DFT results

crystal & case & theory & remark & result \\
\hline
a-HfO2 (6.7 OH/nm²) & reaction O-H* + Hf(MeCp)2Me(OMe) → O-Hf(MeCp)2(OMe)* + CH4 (Hf(MeCp)2Me(OMe) = methoxo(methyl)bis(methylcyclopentadienyl)hafnium) at a full inhibitor layer of ethanol (bound by EtOH + OH* → C2H5O* + H2O; 5.9 per nm²), 1.19 nm² cell, gas at 10 Pa & transition-state theory on ωB97M-V//r2SCAN+rVV10 & not checked against measurements; a higher saddle may lie on the way; a surface atom is drawn up, over an unknown barrier; an unconfirmed saddle; one patch of a glass that a learned potential made; with estimated vibrations & log10 of the net rate per site in s⁻¹, ignoring competing reactions (150 °C) -35.2; log10 of the net rate per site in s⁻¹, ignoring competing reactions (250 °C) -29.4; log10 of the net rate per site in s⁻¹, ignoring competing reactions (350 °C) -25.5 \\
TiN(111), with a full layer of O in the places of the next N, and H on one O in three & dimethylbis(methylcyclopentadienyl)hafnium adsorbed, 1.62 nm² cell & transition-state theory on rev-vdW-DF2//r2SCAN+rVV10 & not checked against measurements & Arrhenius activation energy of molecular desorption (250 °C) 0.80 eV; log10 of the rate constant of molecular desorption in s⁻¹ (150 °C) 7.9; log10 of the rate constant of molecular desorption in s⁻¹ (250 °C) 9.8; log10 of the rate constant of molecular desorption in s⁻¹ (350 °C) 11.0; log10 of the rate constant of molecular desorption in s⁻¹ (450 °C) 11.8 \\